First-principles data

ZrCl4 adsorbed on a full inhibitor layer of (dimethylamino)trimethylsilane (bound by SiMe3(NMe2) + H* → SiC3H9* + C2H7N; 2.5 per nm²) on amorphous HfO2 film surface with an areal OH density of 6.7/nm² (1.19 nm² supercell, gas pressure 10 Pa) was studied in transition-state theory on r²SCAN+rVV10 (remark: not checked against measurements; one patch of a glass that a learned potential made; with estimated vibrations), where its log10 of the fractional coverage of physisorbed or chemisorbed intact molecules in equilibrium with the gas at 250 °C, not counting reactions equals -3.2.